Within r2SCAN+rVV10, trigonal GaHgBr (P3m1, trigonal) is found to have a cell volume per atom of 28.3 Å3/atom.
Within r2SCAN shifted to the HSE06 gap, monoclinic Y13La3O24 (C2, monoclinic) is found to have a refractive index in the long-wavelength limit of 1.90, an optical dielectric constant of 3.62, an index of refraction at 589 nm of 1.93, a long-wavelength birefringence of 0.004, a birefringence at 589 nm of 0.004 and an Abbe value of 42.
Within r²SCAN, orthorhombic InCdAuCa (Cmc2_1, orthorhombic) is found to have an E_form of -0.59 eV per atom.
Within r2SCAN+rVV10, triclinic C16H17ClO (P-1, triclinic) is found to have a principal component of the electric field gradient at the oxygen site of -18.5 ×10²¹ V/m², a ηQ(O) of 0.34, an absolute value of eQV_zz/h at the oxygen nucleus of 11.4 MHz, a highest-frequency O NQR line of 3.35 MHz, a principal component of the electric field gradient at the chlorine site of 34.6 ×10²¹ V/m² and a ηQ(Cl) of 0.10.
rhombohedral MgAg6F8 (R-3, rhombohedral) was studied in r²SCAN, where its K/G equals 4.50, its longitudinal speed of sound equals 3.88 km s⁻¹, its shear-wave speed cs equals 1.61 km s⁻¹, its mean acoustic wave velocity equals 1.82 km s⁻¹, its Debye temperature (ΘD) equals 227 K and its theoretical minimum κL equals 0.69 W m⁻¹ K⁻¹.
tetragonal Co2USi2 (I4/mmm, tetragonal) was studied in r²SCAN, where its plasma energy ħω_p equals 3.88 eV, its √⟨v_F²⟩ equals 3.93 ×10⁵ m/s, its figure of merit ρ0λ equals 15.4 ×10⁻¹⁶ Ω m², its minimum unscreened plasma frequency equals 3.67 eV, its maximum Drude plasma frequency equals 4.27 eV and its ρλ along the most favorable axis equals 14.2 ×10⁻¹⁶ Ω m².
defect pyrochlore TcPbO3 was studied in r²SCAN, where its plasma energy ħω_p equals 2.37 eV, its √⟨v_F²⟩ equals 4.05 ×10⁵ m/s, its figure of merit ρ0λ equals 37.5 ×10⁻¹⁶ Ω m² and its spin polarization P of the electric current equals 88 %.
RbLiO (Pnma) was studied in r²SCAN, where its electron occupation of the 4p subshell per rubidium atom equals 5.9, its band center ε_4p − E_VBM of occupied Rb states equals -10.70 eV, its electron occupation of the 2p subshell per oxygen atom equals 5.5 and its band center ε_2p − E_VBM of occupied O states equals -0.65 eV.
rhombohedral CuCo4Ti3 (R-3m, rhombohedral) was studied in r²SCAN, where its electron occupation of the 3d subshell per titanium atom equals 3.0, its centroid of the occupied Ti 3d PDOS (EF = 0) equals -2.37 eV, its electron occupation of the 3d subshell per cobalt atom equals 7.9, its centroid of the occupied Co 3d PDOS (EF = 0) equals -2.32 eV, its electron occupation of the 3d subshell per copper atom equals 9.7 and its centroid of the occupied Cu 3d PDOS (EF = 0) equals -3.03 eV.
Within r2SCAN+rVV10, monoclinic C10H11BrO3 (Cc, monoclinic) is found to have a shear modulus of elasticity of 5.9 GPa, a modulus of elasticity in tension of 15.4 GPa, a transverse contraction ratio of 0.31, a ρ of 1.85 g cm⁻³, a hydrostatic bulk modulus of 13.0 GPa and a universal elastic anisotropy index of 0.76.
YAgSeS (Cmm2) was studied in HSE, where its calculated smallest direct band-gap energy Eg,dir equals 1.84 eV and its calculated Eg^SOC equals 1.83 eV.
hexagonal In3Pt2Zr3 (P-62m, hexagonal) was studied in r²SCAN, where its cell volume per atom equals 20.6 Å3/atom.
orthorhombic Ni5Fe (Amm2, orthorhombic) was studied in r²SCAN, where its resistivity × MFP, worst axis equals 10.6 ×10⁻¹⁶ Ω m² and its spin polarization P of the electric current equals 63 %.
hexagonal AuBaGe (P6_3/mmc, hexagonal) was studied in r²SCAN, where its average partial charge on barium by Bader partitioning equals 1.33 e, its average partial charge on gold by Bader partitioning equals -0.92 e and its average partial charge on germanium by Bader partitioning equals -0.40 e.
Within r²SCAN, tetragonal IrRu2Y3 (P4/mmm, tetragonal) is found to have a bulk modulus B of 127 GPa.
triclinic BiRbCl14 (P1, triclinic) was studied in r2SCAN+rVV10, where its average Bader volume of Rb equals 28.9 Å3, its average Bader volume of Bi equals 22.3 Å3 and its average Bader volume of Cl equals 28.9 Å3.
Within r²SCAN, tetragonal AuAg2AsS4 (I-4, tetragonal) is found to have a cell volume per atom of 22.5 Å3/atom.
triclinic C14H13BrClN3O3 (P-1, triclinic) was studied in r2SCAN+rVV10, where its principal component of the electric field gradient at the bromine site equals 76.6 ×10²¹ V/m², its ηQ(Br) equals 0.12, its absolute value of eQV_zz/h at the bromine nucleus equals 572 MHz, its highest-frequency Br NQR line equals 287 MHz, its principal component of the electric field gradient at the chlorine site equals 35.2 ×10²¹ V/m² and its ηQ(Cl) equals 0.08.
Within r²SCAN, orthorhombic Al3Ru4Mn (Pmmm, orthorhombic) is found to have a total magnetic moment per atom of 0.33 μB/atom.
hexagonal PbCuGd (P6_3/mmc, hexagonal) was studied in r²SCAN, where its density of states at the Fermi energy equals 0.20 per eV per atom.
Within r2SCAN+rVV10, La3SnAs (Pnma) is found to have a total magnetic moment per atom of 0.18 μB/atom.
tetragonal Pt4Pd4Ir (I4/mmm, tetragonal) was studied in r²SCAN, where its density of states at the Fermi energy equals 1.39 per eV per atom.
triclinic TiNiO3 (P1, triclinic) was studied in r2SCAN+U, where its elastic constant C11 equals 300 GPa, its elastic constant C12 equals 137 GPa, its elastic constant C13 equals 130 GPa, its elastic constant C22 equals 330 GPa, its elastic constant C23 equals 153 GPa and its elastic constant C33 equals 340 GPa.
Within r²SCAN, Ba5Al5Sn (P-6m2) is found to have a reflectance at a wavelength of 450 nm of 48 %, a reflectance at a wavelength of 550 nm of 49 %, a reflectance at a wavelength of 633 nm of 51 % and a reflectance at a wavelength of 650 nm of 51 %.